Simulation summary

crystal & space group & theory & mean atomic volume [Å³ per atom] \\
\hline
SrLaPd4As4 & Cmmm & PET-OMAD-S (machine-learned potential) & 19 \\
cubic Ca6 Hf1 S8 & Fm-3m, no. 225 & AM05 & 24 \\